Computed values

At the EAM (force field) level, intermetallic FePtNi₆ (space group Pmm2, no. 25) (biaxially strained by -1.5% in the (001) plane) shows a volume of 10.9 Å^3/atom.
According to GGA-PBE, CsRbZrCl₆ (cesium rubidium zirconium chloride) (space group F4̄3m, no. 216) has a volume of 33.1 Å^3/atom.
According to PET-OMAD-S (machine-learned potential), In₄AlAs₂Sb₃ (space group R3m, no. 160) has a volume of 30.9 Å^3/atom.
According to rVV10, WCr3O12 (space group Pm) (+3% biaxial strain in the (001) plane) has a volume of 12.4 Å^3/atom.